When MoCl5* → MoCl4* + Cl* on Mo(321) with 7.2 × 10¹⁴ Cl atoms/cm² present beforehand (lateral cell area: 1.11 nm²) is calculated with harmonic transition-state theory on RPBE//rev-vdW-DF2 (remark: the layer rearranges into a higher form than its reference, and a lower one may exist; an adsorbed state may be short-lived; it may split as it lands; the barrier may be too high, as the path starts above the reactants' lowest state; no saddle was found on the path), the log10 of the reverse reaction rate per site in s⁻¹ at unit coverages and 300 °C is -5.3.
We ran harmonic transition-state theory on r2SCAN+rVV10//rev-vdW-DF2 on Al(CH3)3Cl* → Al(CH3)3* + Cl* on Ru(0001) (remark: the same calculation in rev-vdW-DF2 missed its lab check on barriers; only an estimate, as no saddle converged) and found that its log10 of the reverse reaction rate per site in s⁻¹ at unit coverages and 300 °C is 11.8.